DFT results

According to r²SCAN, Rh2HfAl (Fm-3m) has a plasma energy of 4.65 eV, a root-mean-square Fermi velocity of 4.25 ×10⁵ m/s, a ρλ of 10.7 ×10⁻¹⁶ Ω m² and a spin polarization of the current of 15 %.